{"formula": "Zn in the Σ5 (001) twist grain boundary of FCC Rh", "case": "solute at its minimum-energy site, area per solute 0.72 nm²", "xc": "r²SCAN", "shortest Zn–Rh interatomic distance involving the solute [Å]": 2.46, "atoms-in-molecules (AIM) charge of the Zn solute atom [e]": 0.47, "Zn solute Voronoi volume [Å^3]": 14.6}